According to r2SCAN, GaCuLaCaO₅ (space group Cm) has a volume of 13.0 A^3/atom.